| formula | case | theory | Ti-C distance (breaking bond) [Å] | Ti-C Mayer bond order (breaking bond) | B-Cl distance (breaking bond) [Å] | B-Cl Mayer bond order (breaking bond) | Ti-Cl distance (forming bond) [Å] | Ti-Cl Mayer bond order (forming bond) |
|---|---|---|---|---|---|---|---|---|
| TS for the homogeneous vapor-phase exchange of ligands that converts Ti(CH<sub>3</sub>)Cl<sub>3</sub> and BCl<sub>3</sub> into TiCl<sub>4</sub> and BCl<sub>2</sub>CH<sub>3</sub> | singlet path | ωB97X-D3(BJ) | 2.14 | 0.98 | 1.77 | 1.20 | 2.80 | 0.25 |